Computed values

Within r2SCAN+rVV10, bare Al(100) following hydrogen adsorption, 9.4 × 10¹⁴ cm⁻² H added (periodic surface cell, 1.27 nm² in area) is found to have a q_Al from Bader analysis before modification, averaged over surface Al that will bond to 2 added H of 0.00 e, an avg. Bader partial charge, surface Al carrying 2 added H, after modification of 1.02 e, a d_bb(Al–Al), mean over intact back bonds, before modification, surface Al bonded to 2 added H of 2.839 Å and a mean Al–Al back-bond length after modification, intact back bonds of surface Al bonded to 2 added H of 2.831 Å. initially clean monoclinic HfO2(-111) with 5.3 O per nm² each replaced by 2 Cl (periodic surface cell, 1.31 nm² in area) was studied in r2SCAN+rVV10 (remark: a rebuilt layer, which a real surface needn't reach), where its mean q_Bader(Hf) before modification, lifted surface Hf bonded to 6 added Cl atoms equals 2.69 e and its final mean Bader charge on lifted surface Hf with 6 bonds to added Cl equals 2.45 e. restructured a-InGaZnO4 with OH groups after adsorption of 1.7 HF molecules per nm² (periodic surface cell, 1.16 nm² in area) was studied in r2SCAN+rVV10 (remark: a rebuilt layer, which a real surface needn't reach; one patch of a glass that a learned potential made), where its q_O from Bader analysis before modification, averaged over surface O that will bond to 1 added H equals -1.27 e, its avg. Bader partial charge, surface O carrying 1 added H, after modification equals -1.27 e, its mean length of the intact back bonds to Ga, Zn before the modification (surface O bonded to 1 H of the added atoms) equals 1.870 Å and its mean length of the intact back bonds to Ga, Zn after the modification (surface O bonded to 1 H of the added atoms) equals 2.027 Å. initially bare Si0.5Ge0.5(100), with buckled dimers (p(2×2)), after adsorbing 13.1 Br per nm² (1.23 nm² cell) was studied in r2SCAN+rVV10 (remark: a rebuilt layer, which a real surface needn't reach; one random arrangement of the alloy), where its q_Si from Bader analysis before modification, averaged over surface Si that will bond to 1 added Br equals 0.11 e, its avg. Bader partial charge, surface Si carrying 1 added Br, after modification equals 0.71 e, its mean back-bond length before the modification step for surface silicon that takes up 1 added Br (only bonds to germanium and silicon that remain intact) equals 2.384 Å and its ⟨d⟩ after modification (intact back bonds to Ge and Si, surface Si with 1 added Br) equals 2.377 Å.